Simulation summary

compound  case  functional  remark  ⁶⁷Zn quadrupole coupling constant (C_Q) [MHz]
amorphous InGaZnO4 of low density (5.53 g/cm³)  Zn atom (bonded to 4 O; 3.38 Å from the defect) at an O vacancy holding two H (charge +2; as one H on metal and a hydroxyl; the missing O was bonded to 2 In and 1 Zn; nearest metals In at 2.1 Å, In at 2.1 Å, Zn at 2.6 Å, Zn at 3.6 Å and Zn at 3.6 Å)  HSE06 on r²SCAN geometries  such values missed their lab check; a learned potential made the glass  -21.5